When NiCuAl (Imma) (under 4.5 GPa pressure) is calculated with v2-sregTM, the density of states within about 0.2 eV of the Fermi energy is 0.495 states/eV per atom.
We ran PBEsol on PtAg3 (P6_3/mmc) (starting from the Cmcm structure) and found that its lowest zone-center optical phonon frequency (negative if imaginary) is -36.95 cm-1.
We ran HSE06 on Mg6OsS6O2 (I4/mmm) and found that its mass per unit volume is 3.700 g/cc, its mean nearest-neighbor separation is 2.374 Å, its lattice constant a is 7.041 Å, its c-axis lattice parameter is 10.14 Å and its Os-site bond length averaged over the 2 nearest neighbours is 1.990 Å.
We ran PBEsol on VRu5ZrN7 (R3m) and found that its net magnetization is 0.04 Bohr magnetons per atom.
When Hf3AgCu2Zn3 (P-62m) is calculated with WC (remark: doubtful: it includes the strain energy of another functional's geometry), the ΔE_f is -0.20 eV/atom.
We ran TM on Ge2HgS2Te (P-3m1) and found that its volume per atom is 21.6 A^3/atom.
When HfPt2S2Se4 (P3m1) (-1.6% (0001) biaxial strain) is calculated with OFR2, the theoretical bandgap is 0.52 eV.
When Ca3Au2Cd2Sb4 (P-3m1) is calculated with MACE-MPA-0 (machine-learned potential), the K_0 is 44 GPa.
We ran AM05 on kotulskite (palladium monotelluride) (P6_3/mmc) and found that its density of states within about 0.2 eV of the Fermi energy is 0.525 states/eV per atom and its Fermi-surface average of v_F is 5.732 10⁵ m/s.
We ran HSE06 on Sc4Hf2TlIn (P4/mmm) (+1.5% biaxial strain in the (001) plane) and found that its theoretical bandgap is 0.00 eV.
When FeCo3Ni (P21/m) is calculated with PBEsol, the volume per atom is 10.6 A^3/atom.
We ran PBEsol on ordered Cd2Mn3Te0.5S1.5Se3 (Pm) (antiferromagnetic order between adjacent (010) planes) and found that its highest spin moment of any atom is 3.926 Bohr magnetons and its ΔE vs. FM start is -201.2 meV per Mn atom.
We ran r²SCAN on BiAlCl6 (R-3) and found that its G_Hill is 20.47 GPa, its E_VRH is 50.30 GPa, its single-crystal elastic constant C11 is 53.93 GPa, its single-crystal elastic constant C12 is 9.51 GPa and its single-crystal elastic constant C13 is 23.06 GPa.
When Mg3Zn4STe6 (R3m) is calculated with PBEsol, the volume per atom is 28.7 A^3/atom.
We ran vdW-DF2 on ordered Hf2Fe2CuRhAl0.5In1.5 (Fmm2) and found that its density of states within about 0.4 eV of the Fermi energy is 0.587 states/eV per atom and its highest spin moment of any atom is 0.937 Bohr magnetons.
We ran TASK on UPb2 (Cmmm) and found that its net magnetization is 1.04 Bohr magnetons per atom.
When Ga3AlN3P (R3m) (-1.5% (0001) biaxial strain) is calculated with HSE06, the volume per atom is 12.8 A^3/atom.
We ran SG4 on LuC2 (C2/m) and found that its theoretical bandgap is 0.00 eV. Measurements on LuC2 (I4/mmm) find a band gap of 0 eV (a metal, no gap).
When CBrN (I4mm) is calculated with revM06, the theoretical E_g (direct) is 8.416 eV.
When TaSn2Pt2Se10 (P-3m1) (+1.6% axial strain along [1-100] at fixed cross-section) is calculated with rVV10, the density of states within about 0.4 eV of the Fermi energy is 0.301 states/eV per atom, the strain energy is 2.213 meV per atom and the uniaxial tensile stress (negative in compression) is 1.788 GPa.
When Ta2Cr2AlC3 (P63/mmc) is calculated with PBEsol, the ΔE_f is -0.43 eV/atom.
When C26H16O2 (P21/c) (+1% biaxial strain in the (010) plane) is calculated with r²SCAN+D3(BJ)-ATM (remark: doubtful: the cell isn't fully relaxed), the CBM effective mass is 1.62 mₑ.
When Cu3Co2PtNi2 (Fmmm) is calculated with HSE06 (remark: doubtful: it relaxed to a cell whose proportions differ from the given one's by over 8%), the net magnetization is 0.76 Bohr magnetons per atom.
We ran HSE12s+SOC on MoAs (molybdenum monoarsenide) (P6_3/mmc) and found that its volume per atom is 15.7 A^3/atom.